With r2SCAN+rVV10, we obtain for substitutional Zr on the Mg site in ordered Mg0.75Cd0.25Te in P-43m, #215 (chemically ordered alloy) a distance between Zr and its nearest neighbor Te in the +2 charge state of 2.79 Å, a distance of the Zr atom from the lattice site, charge +2 of 0.01 Å, a distance between Zr and its nearest neighbor Te in the +1 charge state of 2.85 Å, a distance of the Zr atom from the lattice site, charge +1 of 0.01 Å, a distance between Zr and its nearest neighbor Te in the 0 charge state of 2.90 Å and a distance of the Zr atom from the lattice site, charge 0 of 0.00 Å.